DFT results

Formula	Symmetry	Method	Remark	Magnetic moment per atom [μB per atom]
Ru2TiGe	Fm-3m	PBE	-	0.00
Fe3Ta2V	No. 194	r2SCAN	-	0.00
Cd3Pd4Tb	No. 229	r2SCAN	4f moments left out	0.00
Ir2La2Zn	No. 71	r2SCAN	-	0.00
Ca2FeAlAsO3	P4/nmm	r2SCAN	-	0.00
Cl6Cs2NiV	No. 225	r²SCAN+rVV10	-	0.50
Cl10Fe2Hf	No. 12	r²SCAN+rVV10	-	0.00
F8IrRb	No. 5	r2SCAN	-	0.00
K2Ge2O3	I213	r2SCAN	-	0.00
Zr3Pd3BeSb2	P3m1	r2SCAN	-	0.00
CsBaCrF6	P63mc	r²SCAN+U	the magnetic order is undecided	0.33
CrP2 (chromium diphosphide)	No. 12	r2SCAN	-	0.00
Cs2CuSe4Ta	No. 5	HSE06	-	0.00
Pt2ZnZr	No. 225	PBE	-	0.00
B2MoTi	No. 38	r2SCAN	-	0.00
Ba2FeO6Sn	No. 8	r2SCAN	-	0.00
cubic potassium antimonide	-	PBE	-	0.00
AuBiCs2	No. 63	PBE	-	0.00
AgKS	No. 129	r²SCAN+rVV10	-	0.00
C2Ta2Y	No. 166	PBE	-	0.00
K3SbS4 (potassium thioantimonate)	No. 217	r2SCAN	-	0.00
cubic perovskite cesium tin chloride	-	HSEsol	-	0.00
Mn3O20Pd7	No. 10	r²SCAN+U	the magnetic order is undecided	0.30
HgF (mercurous fluoride)	No. 139	r²SCAN+rVV10	-	0.00
Bi2Pb7Pd	No. 82	r2SCAN	-	0.00
Cs2F9Tl7	No. 146	r2SCAN	-	0.00
F6MoNaRb2	No. 225	r²SCAN+U	the magnetic order is undecided	0.30
Ba3Cr3N8	P3m1	r2SCAN	-	0.00
As2Ba2ClCo2	No. 139	r²SCAN+rVV10	the magnetic order is undecided	0.00
Ca2CuS4Y	No. 38	r2SCAN	-	0.00
MoOCl4	P-1	r²SCAN+D4	-	0.00
LiMn3CrO8	R3m	r²SCAN+U	-	0.92